When interstitial Na in amorphous Ta2N (inserted into the largest voids, then relaxed, average over sites) is calculated with RPBE on r2SCAN geometries (remark: the same calculation in r2SCAN missed its lab check; a learned potential made the glass; the glass settled further at some sites; a lower path may be missing; an estimate, as the glass settled further at some sites; single hops understate the barrier to diffusion), the solution energy at the saddle point of the lowest-barrier hop, relative to bulk Na is 4.12 eV.
We ran PBEsol on r2SCAN geometries on interstitial Re in amorphous Ta36Si14N50 (inserted into the largest voids, then relaxed, average over sites) (remark: the same calculation in r2SCAN missed its lab check; a learned potential made the glass; the electronic state varies in some hops; the glass settled further at some sites; an estimate, as the glass settled further at some sites; single hops understate the barrier to diffusion) and found that its solution energy at the saddle point of the lowest-barrier hop, relative to bulk Re is 2.43 eV.
When interstitial In in amorphous Ta4N5 (inserted into the largest voids, then relaxed, average over sites) is calculated with RPBE on r2SCAN geometries (remark: the same calculation in r2SCAN missed its lab check; a learned potential made the glass; other atoms move most in some hops; an estimate, as the glass settled further at some sites; single hops understate the barrier to diffusion), the solution energy at the saddle point of the lowest-barrier hop, relative to bulk In is 3.65 eV.
We ran DFT (r2SCAN) on interstitial Zr in amorphous Ta50N32O18 (inserted into the largest voids, then relaxed, average over sites) (remark: this method missed its lab check; a learned potential made the glass; an estimate, as the glass settled further at some sites; single hops understate the barrier to diffusion) and found that its solution energy at the saddle point of the lowest-barrier hop, relative to bulk Zr is -0.18 eV.
We ran PBEsol on r2SCAN geometries on interstitial P in amorphous Cu50Ta50 (inserted into the largest voids, then relaxed, average over sites) (remark: not checked against measurements; a learned potential made the glass; some hops end in hardly any well; other atoms move most in some hops) and found that its solution energy at the saddle point of the lowest-barrier hop, relative to bulk P is -0.55 eV.
We ran DFT (r2SCAN) on interstitial Pd in amorphous Cu50Zr50 (inserted into the largest voids, then relaxed, average over sites) (remark: not checked against measurements; a learned potential made the glass; other atoms move most in some hops) and found that its solution energy at the saddle point of the lowest-barrier hop, relative to bulk Pd is -0.12 eV.
We ran RPBE on r2SCAN geometries on interstitial Ge in amorphous Ru72B28 (inserted into the largest voids, then relaxed, average over sites) (remark: not checked against measurements; a learned potential made the glass; some hops end in hardly any well) and found that its solution energy at the saddle point of the lowest-barrier hop, relative to bulk Ge is 2.01 eV.
When interstitial Rh in amorphous Ru46W28N26 (inserted into the largest voids, then relaxed, average over sites) is calculated with PBEsol on r2SCAN geometries (remark: the same calculation in r2SCAN missed its lab check; a learned potential made the glass; the glass settled further at some sites; an estimate, as the glass settled further at some sites; single hops understate the barrier to diffusion), the solution energy at the saddle point of the lowest-barrier hop, relative to bulk Rh is 1.83 eV.
When interstitial Zn in amorphous TiB2 (inserted into the largest voids, then relaxed, average over sites) is calculated with PBEsol on r2SCAN geometries (remark: the same calculation in r2SCAN missed its lab check; a learned potential made the glass; the glass settled further at some sites; an estimate, as the glass settled further at some sites; single hops understate the barrier to diffusion), the solution energy at the saddle point of the lowest-barrier hop, relative to bulk Zn is 2.19 eV.
When an extra Sn atom in amorphous Ru72B28 (relaxed from the largest voids, mean over sites) is calculated with DFT (r2SCAN) (remark: not checked against measurements; a learned potential made the glass; other atoms move most in some hops), the solution energy at the saddle point of the lowest-barrier hop, relative to bulk Sn is 3.04 eV.
When interstitial Bi in amorphous Ta4N5 (inserted into the largest voids, then relaxed, average over sites) is calculated with DFT (r2SCAN) (remark: this method missed its lab check; a learned potential made the glass; an estimate, as the glass settled further at some sites; single hops understate the barrier to diffusion), the solution energy at the saddle point of the lowest-barrier hop, relative to bulk Bi is 5.56 eV.
We ran DFT (r2SCAN) on interstitial In in amorphous W50Si20N30 (inserted into the largest voids, then relaxed, average over sites) (remark: this method missed its lab check; a learned potential made the glass; an estimate, as the glass settled further at some sites; the glass settled further at some sites; other atoms move most in some hops; single hops understate the barrier to diffusion) and found that its solution energy at the saddle point of the lowest-barrier hop, relative to bulk In is 3.18 eV.